DFT results

SevenNet-0 (machine-learned potential) gives monoclinic Ni<sub>4</sub>Pt<sub>3</sub>IrSi<sub>8</sub> (Pm) a softest optical mode frequency at q = 0 (negative if unstable) of 55.27 cm⁻¹.
PBEsol gives orthorhombic PbGe<sub>9</sub> (Imm2) a volume of 25.4 Å^3/atom.